| crystal | case | theory | remark | initial-state O 1s binding-energy shift (relative to its element's mean in the defect-free film) [eV] | initial-state O 1s binding-energy shift (relative to the same atom without the defect) [eV] |
|---|---|---|---|---|---|
| amorphous InGaZnO4 | O atom (bonded to 3 In; 3.15 Å from the defect) at interstitial H (charge -1; as H on metal; nearest metals Zn at 1.7 Å, Zn at 1.7 Å, Ga at 2.2 Å, In at 2.8 Å and In at 3.0 Å) | r²SCAN | not checked against measurements; a learned potential made the glass; usually not the lowest form at this charge; without the cell's charged background, about 0.2 eV higher per unit of positive charge; with the core hole its sign may differ | -0.36 | -0.13 |